Calculated properties

compound & space group & system & experiment & method & remark & formation energy [eV/atom] \\
\hline
Cd$_{0.257}$Pb$_{0.743}$Se & #225 & random solid solution & - & r2SCAN+rVV10 & - & -0.66 \\
hexagonal EuCuP & #194 & - & - & DFT (r2SCAN) & - & -1.03 \\
Y$_{0.375}$La$_{0.625}$VO$_4$ & #141 & random solid solution & - & DFT (r2SCAN) & - & -3.28 \\
shandite-type Pd$_3$Pb$_2$Se$_2$ & - & - & - & DFT (r2SCAN) & - & -0.46 \\
zinc-blende ZnTe & - & - & formation enthalpy -0.6094 eV/atom & r2SCAN+rVV10 & - & -0.53 \\
hexagonal BaZn(BO$_3$)F & #174 & - & - & DFT (r2SCAN) & - & -2.81 \\
Y$_{0.5}$La$_{1.5}$BiO$_2$ & #139 & random solid solution & - & DFT (r2SCAN) & - & -2.93 \\
Ni0.25Fe0.75MoO4 & P2/c & random alloy & - & r2SCAN+U & - & -1.82 \\
BaMn2O(PO4)2 & C2 & - & - & r2SCAN+U & - & -2.57 \\
Ti$_{0.238}$V$_{0.762}$Te$_2$ & #12 & random solid solution & - & r2SCAN+rVV10 & - & -0.54 \\
Mg0.625Cr0.375O & Fm-3m & random alloy & - & DFT (r2SCAN) & The cell didn't keep the structure that is given, since it was strained by 7%, so its values are those of a distorted form & -2.47 \\
Ga2Sn3Cl8 & C2/m & - & - & r2SCAN+rVV10 & - & -1.01 \\
rhombohedral chromium(III) borate (CrBO$_3$) & #167 & - & - & r2SCAN+U & - & -2.55 \\
Cu$_2$CdGeTe$_{3.6}$Se$_{0.4}$ & #121 & random solid solution & - & r2SCAN+rVV10 & - & -0.21 \\
orthorhombic Pa(PO$_4$)F$_2$ & #59 & - & - & r2SCAN+rVV10 & - & -3.27 \\
trigonal CeAs$_2$O$_6$F$_2$ & #164 & - & - & r2SCAN+rVV10 & - & -2.19 \\
LaPd$_2$Ga$_{0.5}$Sb$_{1.5}$ & #129 & random solid solution & - & DFT (r2SCAN) & - & -0.94 \\
Bi1.722In0.278Se3 & R-3m & random alloy & - & r2SCAN+rVV10 & - & -0.47 \\
κ-Co$_3$AlC & - & - & - & DFT (r2SCAN) & - & -0.10 \\
CdIn4P4Se & R3m & - & - & r2SCAN+rVV10 & - & -0.42 \\
orthorhombic ZnFeSnO$_4$ & #74 & - & - & DFT (r2SCAN) & - & -1.61 \\
SnTe$_{0.375}$S$_{0.625}$ & #62 & random solid solution & - & r2SCAN+rVV10 & - & -0.40 \\
Ga1.875Sc0.125O3 & C2/m & random alloy & - & DFT (r2SCAN) & - & -2.18 \\
Sr2ZnTeO6 & C2/m & - & - & DFT (r2SCAN) & - & -2.23 \\